[r²SCAN-L] Ti7CoCu8 [Pmm2]: density of electronic states g(E) within roughly 0.4 eV on either side of the Fermi level = 0.669 states/eV per atom
[HSE06 hybrid DFT] rhombohedral MgBe2Zn2S5 [R3m], (10-10) in-plane biaxial strain of -3%, no out-of-plane cell relaxation: mean nearest-neighbour distance = 2.172 Å, minimum distance from Be to its nearest neighbors = 2.040 Å, distance from beryllium to the furthest atom in its first coordination sphere = 2.209 Å
[r2SCAN meta-GGA] Rh5Al3 [Cmmm], +0.5% biaxial strain in the (001) plane: distance from aluminum to the furthest atom in its first coordination sphere = 3.223 Å, strain perpendicular to the (001) plane = -0.461 %
[TPSS] trigonal IrCu4Ag [P3m1]: computed VBM–CBM gap = 0.00 eV
[GW (G0W0 from r²SCAN)] orthorhombic Li2MgI4 [Cmmm]: computed VBM–CBM gap = 5.41 eV
[EAM (force field)] monoclinic Co4Cu5Ni [P2/m]: shear modulus (VRH average) = 64.29 GPa, aggregate Young's modulus Y (VRH) = 168.2 GPa, Poisson's ratio νH in the Hill approximation = 0.308, polycrystalline longitudinal sound velocity = 5.104 km/s, polycrystalline transverse sound velocity = 2.686 km/s, Debye characteristic temperature from elastic data = 397.2 K
[DFT (PBEsol)] orthorhombic PbTi2SnO6 [Amm2], ε = -1.5% along [100], all other strain components zero: energy difference ΔE with respect to the unstrained lattice = 2.256 meV per atom, applied uniaxial stress (σ > 0 for tension) = -3.295 GPa
[AM05] monoclinic Ni7Cu2 [C2/m], lattice fixed to that of Pd7Cu2: net magnetic moment μ = 0.48 Bohr magnetons per atom
[DFT (PBEsol)] Cu2CdGeTe4 [I-42m], -1.2% biaxial strain in the (001) plane: energy difference ΔE with respect to the unstrained lattice = 1.652 meV per atom, average in-plane stress (tensile positive) = -0.766 GPa
[v2-sregTM] rhombohedral NiNbO3 [R-3c]: density of electronic states g(E) within roughly 0.2 eV on either side of the Fermi level = 0.757 states/eV per atom, spin polarisation near the Fermi level = -97.47 %, largest local spin magnetic moment μ_spin = 1.115 μB
[BLYP] tetragonal TiTe3 (titanium tritelluride) [P4/mmm]: density of electronic states g(E) within roughly 0.2 eV on either side of the Fermi level = 0.799 states/eV per atom, mean Fermi velocity ⟨vF⟩ = 5.058 10⁵ m/s, spin polarisation near the Fermi level = 53.51 %, largest local spin magnetic moment μ_spin = 1.595 μB
[r2SCAN meta-GGA] W2Co3PtNi2 [Pmm2], -1.5% uniaxial strain along [001]: volume = 12.1 Å³ per atom
[HSE06 hybrid DFT] HfSn2S6, sheet: ionization energy = 7.27 eV
[r2SCAN meta-GGA] trigonal PbSi4C [P3m1]: density of electronic states g(E) within roughly 0.4 eV on either side of the Fermi level = 0.166 states/eV per atom
[HSE06 hybrid DFT] tetragonal Cu2BiInSe4 [I-42m]: formation energy per atom = -0.41 eV atom⁻¹
[SevenNet-0+D3(BJ) (machine-learned potential)] monoclinic SrCaAg2O4 [C2/m]: formation energy per atom = -1.58 eV atom⁻¹